* TiHf2TaSe8 (titanium hafnium tantalum selenide) [#10], point defect Bi_{Hf} (site 1 of 2), sublattice concentration 1/4: SCAN+rVV10 (remark: doubtful: it includes the strain energy of another functional's geometry) energy of substitution 4.91 eV
* Hf4In2BN [#164], point defect Si_{In}, sublattice concentration 1/8: HSE06 hybrid DFT energy of substitution 0.30 eV
* ScBi2AlO6 (scandium bismuth aluminum oxide) [#14], point defect Cd_{Bi}, sublattice concentration 1/8: vdW-DF3-opt1 (remark: doubtful: it includes the strain energy of another functional's geometry) energy of substitution 1.32 eV
* TiCoSi (titanium cobalt silicide) [#189], point defect Pt_{Si} (next to 3 Co and 6 Ti), sublattice concentration 1/9: DFT (PBEsol) energy of substitution 1.55 eV
* intermetallic MnAl2 [#63], point defect Tl_{Al} (next to 6 Al and 6 Mn), sublattice concentration 1/24: DFT (PBEsol) (remark: not the ground state) energy of substitution 2.10 eV
* MgSc2TaN4 (magnesium scandium tantalum nitride) [#10], point defect W_{Ta}, sublattice concentration 1/4: vdW-DF2 energy of substitution 2.00 eV
* bcc W, point defect Re_{W}, sublattice concentration 1/32: PET-OMat-S (machine-learned potential) energy of substitution 0.13 eV
* LaZr4Se8 (lanthanum zirconium selenide) [#166], point defect Ti_{Zr} (site 2 of 2), sublattice concentration 1/16: HSE06 hybrid DFT (remark: doubtful: it includes the strain energy of another functional's geometry) energy of substitution 0.85 eV
* intermetallic Ca2CdBi2 [#36], point defect Hg_{Cd}, sublattice concentration 1/6: SevenNet-l3i5 (machine-learned potential) energy of substitution 0.27 eV
* 1T-TiSe2 [P-3m1], Cd substituting for Ti, 1 in 9: r2SCAN+D3(BJ) energy of substitution 4.03 eV
* Cd6S5Se [#10], point defect Te_{Se}, sublattice concentration 1/4: r2SCAN meta-GGA energy of substitution 0.91 eV
* alpha-Ti3AlC2, point defect Pt_{Al}, sublattice concentration 1/8: DFT (PBEsol) energy of substitution -0.18 eV